We ran TM on Hf5Mo4 [P-3m1] and found that its volume is 18.5 Å^3/atom.
When Ge3Se4 [C2/m] is calculated with MACE-MPA-0 (machine-learned potential), the volume is 23.7 Å^3/atom.